Calculated properties

monoclinic Nb$_6$C$_5$(11$\bar{2}$) slab / r2SCAN meta-GGA / surface energy: 1.7 J/m²
Mg11CdSb6N18 in P1, (1-21) surface / r2SCAN meta-GGA / surface energy: 1.5 J/m²